{"compound": "near-interfacial V_O in an amorphous HfO2/In2O3 bilayer, both layers amorphous", "system": "1.6 Å deep in the a-In2O3 layer measured from interface 2, bonded to 4 In", "method": "HISS", "remark": "one site in one model; shallow levels aren't counted; a nearby site is lower; a lower state of another sort isn't counted; a lower structure may be missing", "thermodynamically stable charge state for all Fermi levels in the gap of amorphous In2O3 [e]": 2}